Simulation summary

dilute Zr in Al (550 °C, +1.5 GPa); our DFT code (LDA) (remark: positive pressure is hydrostatic tension); exchange barrier: 1.08 eV; attempt frequency: 5.35 THz; activation energy of the solute's diffusion: 1.80 eV; log10 of the solute's D in cm²/s: -12.63
D023-ZrGa₃ [I4/mmm]; r2SCAN meta-GGA; density: 7.32 g/cm³; energy above competing phases: -60 meV/atom; cohesive energy: 4.07 eV/atom; states at Fermi level: 0.21 per eV per atom
half-Heusler YAuPb (100) surface; r²SCAN+rVV10; work function: 3.69 eV
NiPdO₄ [P2/c]; r²SCAN+rVV10; formation energy: -0.68 eV/atom
Si in Ge(001) at +2% strain under I at Δμ = −0.03 eV; our DFT code (r²SCAN); surface energy: 0.311 J/m²; clearing potential: -0.840 eV; mean surface stress: -0.482 N/m; distance to a phase boundary: 0.71 eV; segregation energy: -0.117 eV
crystal of GaAs with beryllium doping of 10^20.7 per cm³, thermally annealed at 400 °C following 900 °C growth at anion share 0.5 under hydrogen at 10^−1 bar; VASP (PBEsol with hybrid band edges); log10 of the holes per cm³: 20.21; log10 of the compensating charge per cm³: 20.08; supersaturation: 0.105 eV
Tl₂C₂O₅ [C2/c]; r²SCAN+rVV10; formation energy: -1.26 eV/atom
NaGe₂N₃ [Cmc2₁]; an optimally tuned hybrid (PBE-based, with a spin-orbit correction); calculated excess of the least direct gap over the band gap, by the optimally tuned hybrid: 0.13 eV
magnesium fluoroborate (Mg(BF₄)₂) [P3̄m1]; r2SCAN meta-GGA; calculated band gap: 9.24 eV
Pa₃In (001) surface [I4/mmm]; r²SCAN+rVV10; surface energy: 1.82 J/m2
AcMgSi [P4/nmm], (001) surface; r2SCAN meta-GGA; surface energy: 0.77 J/m2
CuGeP₂ (100) surface [I4̄2d]; r2SCAN meta-GGA; surface energy: 0.87 J/m2
NiGa (B₂) with Ga richness of 0.8; VASP (PBEsol); share of {100} facets: 7.32 %; share of the leading facets: 76.4 %; spread of the work function: 154 meV; mean surface stress: 3.51 N/m
CaMgS₂ [R3̄m]; HSE06 hybrid DFT; calculated band gap: 3.79 eV
Rb2SiF6 [Fm-3m]; r²SCAN+U ΔSCF, scaled to measurement; estimated energy of Eu²⁺'s lowest 4f-5d absorption: 3.89 eV
Zn₂OF₂ [P3̄m1]; r²SCAN+rVV10; volume: 10.7 Å³/atom
Zn₃Te₂Br₂ [P4̄m2]; r²SCAN+rVV10; density: 5.11 g/cm³; cohesive energy: 2.56 eV/atom
BaAl2O4 [P6322]; r²SCAN+rVV10; formation energy: -3.36 eV/atom; vs measured: BaAl2O4 (P63): formation enthalpy -2326 kJ/mol
monoclinic lithium metastannate; r2SCAN meta-GGA; formation energy: -2.06 eV/atom
WSe2, doped with 10^19.83 cm⁻³ Nb, grown at 900 °C with anion share 0.3 and 10^−3.5 bar of hydrogen, annealed at 425 °C; HSE06 defect energies with mass action (remark: an upper limit); log10 of the compensating charge per cm³: 12
Cs₂AuRhCl₆ [P3̄m1]; r2SCAN meta-GGA; net magnetic moment: 0.00 μB/atom
LaRhBi [Pnma]; r2SCAN meta-GGA; volume: 24.7 Å³/atom
scheelite-type sodium technetate(VII); r2SCAN meta-GGA; density: 3.74 g/cm³; energy above competing phases: -143 meV/atom; cohesive energy: 4.89 eV/atom
B2SeS [P2/m]; r²SCAN+rVV10; volume: 15.0 Å³/atom